Simulation summary

PET-OMat-S (machine-learned potential) predicts that the (100) surface of CoAu2Zn5 (I4/mmm) (3.9 Å film) has a specific surface energy of 0.81 J/m².
vdW-DF3-opt1 gives ordered ZnSnP₀.₅Sb₀.₅Bi (P1) an electronic density of states near the Fermi level (within about 0.4 eV) of 0.102 states/eV per atom.
DFT-r2SCAN predicts that the (010) surface of Ag2GeTe3 (Cc) (6.7 Å film) has an average nearest-neighbor distance of 2.624 angstrom, a z_max − z_min of the slab's atomic positions of 5.227 angstrom and a minimum interatomic distance of 2.537 angstrom.
DFT-r2SCAN gives TiNbSi₄ (F222) an electronic density of states near the Fermi level (within about 0.2 eV) of 0.243 states/eV per atom.